First-principles data

| compound | symmetry | method | shear modulus of elasticity [GPa] | Young's modulus E [GPa] |
|---|---|---|---|---|
| Mg<sub>14</sub>GaAl | P-6m2, No. 187 | DFT-r2SCAN | 20 | 51.7 |
| Na<sub>2</sub>Te<sub>4</sub>O<sub>9</sub> | P-1, No. 2 | DFT-r2SCAN | 18 | 44 |
| TiWP<sub>2</sub> | P-6m2, No. 187 | DFT-r2SCAN | 118 | 294 |
| CsHSeO<sub>4</sub> | P2<sub>1</sub>/c, No. 14 | DFT-r2SCAN | 8 | 21 |